DFT results

Formula	Space group	System	Functional	Formation energy [eV per atom]	lab value
ZrNb2	P-3m1	-	r²SCAN+rVV10	0.07	-
BiCrO3	P-1	-	r²SCAN+U	-1.88	-
KSrNbWO6	Pmmm	-	optB86b-vdW	-2.72	-
Be5Si2N6	Pmma	-	hybrid DFT (HSE06)	-1.22	-
Sr4CdSi7	C2	-	DFT (r2SCAN)	-0.40	-
Ni3PdPt2O9	P-3	-	r²SCAN+U	-0.90	-
CaPt3O7	R-3	-	DFT (r2SCAN)	-1.08	-
Pt5AsSe3	Pc	-	DFT (r2SCAN)	-0.38	-
Cd3InAsS3	P3m1	-	r²SCAN+rVV10	-0.66	-
Ga4Si3O12	I-42d	-	DFT (r2SCAN)	-2.48	-
TlScSe2	R-3m	-	r²SCAN+rVV10	-1.46	-
Mg2VO3	P-3m1	-	DFT (r2SCAN)	-2.73	-
Mg3AlHfTi3N8	R-3m	-	DFT (r2SCAN)	-1.58	-
Zn3Be2Te5	C2	-	hybrid DFT (HSE06)	-0.56	-
Ca4BiO4	I4/mmm	-	rev-vdW-DF2	-2.70	-
NH4CuSO3	R-3	-	r²SCAN+U	-0.86	-
Cu4ZnTa3O12	R3	-	r²SCAN+U	-2.08	-
Cs3PO4	Pnma	-	DFT (r2SCAN)	-2.34	formation enthalpy -1909 kJ/mol (298 K)
W3C2	R-3c	-	DFT (r2SCAN)	0.10	-
Bi4Sn7Te13	P-1	-	r²SCAN+rVV10	-0.26	-
Gd2CF2	P-3m1	-	DFT (r2SCAN)	-2.59	-
Na2PdAu3	R-3m	-	DFT (r2SCAN)	-0.38	-
Bi3Ni2Sb3O14	C2	-	r²SCAN+U	-1.53	-
Y3ScO6	Ia-3	-	hybrid DFT (HSE06)	-3.70	-
ordered In1.2Ga0.8Te5	I-4	-	r²SCAN+rVV10	-0.29	-
MoTc2C2	P-6m2	-	DFT (r2SCAN)	-0.10	-
cubic BaNbO3	-	-	DFT (r2SCAN)	-3.12	-
Zn3(CN2)2(OH)F	Imm2	-	r²SCAN+rVV10	-0.68	-
Mg2NbN3	Cmcm	no spin	DFT (r2SCAN)	-1.23	-
LuHfN2	I4_1/amd	-	DFT-PBEsol	-1.94	-
Li2HgSiSe4	I-42m	-	r²SCAN+rVV10	-0.81	-
LiPd2Sn	Fm-3m	-	DFT (r2SCAN)	-0.64	-